DFT results

At the SOGGA level, CuAu₃Ag₈ (#12) (remark: doubtful: the cell and its end members may not have kept one structure) shows a ΔH_mix relative to AuAg₂ (Immm) and CuAg₂ (Immm) of 6.305 meV atom⁻¹.